{"formula": "GaSb/AlAs0.375Sb0.625, pseudomorphic on GaSb(110)", "xc": "HSE06 + SOC", "ΔEc (AlAs0.375Sb0.625 relative to GaSb) [eV]": 0.266, "ΔEv (GaSb relative to AlAs0.375Sb0.625) [eV]": 0.587, "calculated band gap Eg of GaSb [eV]": 0.593, "calculated band gap Eg of AlAs0.375Sb0.625 [eV]": 1.447}
{"formula": "PbTiO3/KTa0.75Nb0.25O3, pseudomorphic on SrTiO3(001)", "xc": "a dielectric-dependent hybrid + SOC", "remark": "this method failed a lab check: barrier for electrons", "ΔEc (KTa0.75Nb0.25O3 relative to PbTiO3) [eV]": -0.116}
{"formula": "In0.4375Ga0.5625P/In0.3125Al0.6875P, pseudomorphic on Al0.25Ga0.75As(001)", "xc": "HSE06 + SOC", "ΔEc (In0.3125Al0.6875P relative to In0.4375Ga0.5625P) [eV]": -0.180, "ΔEv (In0.4375Ga0.5625P relative to In0.3125Al0.6875P) [eV]": 0.314, "calculated band gap Eg of In0.4375Ga0.5625P [eV]": 1.945, "calculated band gap Eg of In0.3125Al0.6875P [eV]": 2.079}
{"formula": "PbZr0.75Hf0.25O3/LaInO3, pseudomorphic on LaInO3(001)", "xc": "a dielectric-dependent hybrid + SOC", "remark": "this method failed a lab check: barrier for electrons", "ΔEc (LaInO3 relative to PbZr0.75Hf0.25O3) [eV]": 0.597}